Computed values

Compound, Case, Method, Remark, Midgap formation energy [eV]
rhombohedral BaBiO3, "C-on-O substitution (CO), in the growth regime where the defect forms most readily", r²SCAN with HSE06 band edges, further charges may be stable, 8.23
wurtzite-stannite CdCu2Se4Si, "missing Se atom (VSe), 4b position, fractional coordinates 0.23, 0.16, 0.64, optimal growth conditions for forming the defect", r²SCAN with HSE06 band edges, -, 1.97